First-principles data

lithium molybdenum oxide Li2MoO4 [#148] | r2SCAN (remark: of the electrons alone, at long wavelengths) | Δn 0.00329
γ-CuI [#216], on the r2SCAN+rVV10 structure | r2SCAN+rVV10 with independent particles and G0W0's gap, at long wavelengths | Δn 0.000
natisite-type Li2TiGeO5 | r2SCAN (remark: of the electrons alone, at long wavelengths) | Δn 0.0806